Computed values

Q: What does MACE-MPA-0 (machine-learned potential) give for PdCoSb4 in P21/c?
A: The G_H is 35.05 GPa, the modulus of elasticity (Hill average) is 92.83 GPa, the Γ-point frequency of the computational cell's topmost phonon branch is 246.4 cm-1, the Poisson's ratio (Hill) is 0.324, the aggregate compressional wave velocity V_P is 4.031 km/s and the isotropic aggregate V_S is 2.055 km/s.

Q: What does PET-OMat-S (machine-learned potential) give for Ta3SiGe5 in C2?
A: The G_H is 96.03 GPa, the modulus of elasticity (Hill average) is 238.8 GPa, the Γ-point frequency of the computational cell's topmost phonon branch is 343.2 cm-1, the ΔH_mix relative to TaSi2 (P6422) and TaGe2 (P6422) is 13.00 meV atom⁻¹, the Poisson's ratio (Hill) is 0.243 and the aggregate compressional wave velocity V_P is 5.153 km/s.

Q: What does SevenNet-0 (machine-learned potential) give for MgV2Ir3 in P4/mmm?
A: The G_H is 57.74 GPa, the modulus of elasticity (Hill average) is 160.3 GPa, the C11 is 297.6 GPa, the C12 is 180.2 GPa, the C13 is 221.6 GPa and the C33 is 331.0 GPa.

Task: estimate the PET-OMat-S (machine-learned potential) result for Cu3HgCo4S8 in R-3m.
Answer: G_H 30.21 GPa, modulus of elasticity (Hill average) 81.70 GPa, C11 130.2 GPa, C12 48.43 GPa, C13 61.51 GPa and C33 280.7 GPa

Task: estimate the DFT (r2SCAN) result for TiAu4 in I4/m.
Answer: G_H 41.42 GPa, modulus of elasticity (Hill average) 114.5 GPa, C11 201.2 GPa, C12 130.0 GPa, C13 153.7 GPa and C33 191.5 GPa

Task: estimate the PET-OMAD-S (machine-learned potential) result for Ta3Mo5 in I4mm.
Answer: G_H 76.41 GPa, modulus of elasticity (Hill average) 206.2 GPa, C11 324.7 GPa, C12 204.5 GPa, C13 160.5 GPa and C33 354.7 GPa

Q: What does EAM (force field) give for Ti4CuAl3 in R3m?
A: The G_H is 26.05 GPa, the modulus of elasticity (Hill average) is 70.38 GPa, the C11 is 137.6 GPa, the C12 is 67.47 GPa, the C13 is 46.77 GPa and the C33 is 117.8 GPa.

Task: estimate the MACE-MPA-0 (machine-learned potential) result for BaSr2Lu4O9 in R3.
Answer: G_H 59.36 GPa, modulus of elasticity (Hill average) 152.2 GPa, C11 210.6 GPa, C12 86.07 GPa, C13 55.30 GPa and C33 231.1 GPa

Q: What does MACE-MPA-0 (machine-learned potential) give for Zr4CuAu3AlGa3 in R3m?
A: The G_H is 37.16 GPa, the modulus of elasticity (Hill average) is 99.71 GPa, the Γ-point frequency of the computational cell's topmost phonon branch is 253.1 cm-1, the ΔH_mix relative to Zr4Au4AlGa3 (P-43m) and Zr4Cu4AlGa3 (P-43m) is 3.931 meV atom⁻¹, the Poisson's ratio (Hill) is 0.342 and the aggregate compressional wave velocity V_P is 4.254 km/s.

Q: What does PET-OMAD-S (machine-learned potential) give for BaMgCu in P-62m?
A: The G_H is 7.61 GPa, the modulus of elasticity (Hill average) is 20.94 GPa, the C11 is 31.05 GPa, the C12 is 25.91 GPa, the C13 is 24.50 GPa and the C33 is 45.90 GPa.

Task: estimate the MACE-MPA-0 (machine-learned potential) result for ordered Sc4Se0.5S2.5 in Immm.
Answer: G_H 45.73 GPa, modulus of elasticity (Hill average) 115.1 GPa, Γ-point frequency of the computational cell's topmost phonon branch 327.2 cm-1, ΔH_mix relative to Sc4S3 (Cmmm) and Sc4Se3 (Cmmm) 0.718 meV atom⁻¹, Poisson's ratio (Hill) 0.259 and aggregate compressional wave velocity V_P 6.196 km/s

Task: estimate the MACE-MPA-0 (machine-learned potential) result for Hf2Fe2Ir4CoNi3Ga4 in Fmm2.
Answer: G_H 62.42 GPa, modulus of elasticity (Hill average) 169.2 GPa, Γ-point frequency of the computational cell's topmost phonon branch 226.7 cm-1, ΔH_mix relative to HfFeIr2Co2Ga2 (P-4m2) and HfFeIr2Ni2Ga2 (P-4m2) 1.949 meV atom⁻¹, Poisson's ratio (Hill) 0.355 and aggregate compressional wave velocity V_P 4.644 km/s

Q: What does DFT-PBEsol give for Mg3RhZn8 in R3m?
A: The G_H is 57.94 GPa, the modulus of elasticity (Hill average) is 144.2 GPa, the C11 is 169.4 GPa, the C12 is 61.94 GPa, the C13 is 51.78 GPa and the C33 is 177.5 GPa.

Task: estimate the MACE-MPA-0 (machine-learned potential) result for Sr2La3ScSn2O12 in R3.
Answer: G_H 52.99 GPa, modulus of elasticity (Hill average) 137.4 GPa, C11 217.8 GPa, C12 106.6 GPa, C13 69.77 GPa and C33 134.1 GPa

Q: What does vdW-DF3-opt2 give for CsHBr2 in I4/mcm?
A: The G_H is 4.67 GPa, the modulus of elasticity (Hill average) is 12.48 GPa, the C11 is 19.67 GPa, the C12 is 12.13 GPa, the C13 is 9.47 GPa and the C33 is 15.33 GPa.

Q: What does PET-OMAD-S (machine-learned potential) give for In4Ga4P7As in Cm?
A: The G_H is 34.09 GPa, the modulus of elasticity (Hill average) is 87.65 GPa, the Poisson's ratio (Hill) is 0.286 and the empirically predicted hardness H_V is 5.147 GPa.